Simulation summary

La₃In₂Ge₄ in C2/m
functional: HSE06 hybrid DFT
theoretical bandgap: 0.00 eV